We ran r²SCAN, from the Fermi surface on A15 Mo3Os (space group Pm-3n) and found that its average plasma frequency ω_p is 5.09 eV. We ran r²SCAN+rVV10, from the Fermi surface on cubic Li2HgBi (space group F-43m) and found that its average plasma frequency ω_p is 4.66 eV. When orthorhombic Th5AsS4 (space group Immm) is calculated with r²SCAN, from the Fermi surface, the average plasma frequency ω_p is 5.01 eV. We ran r²SCAN, from the Fermi surface on orthorhombic W5Al (space group Cmmm) and found that its average plasma frequency ω_p is 3.95 eV.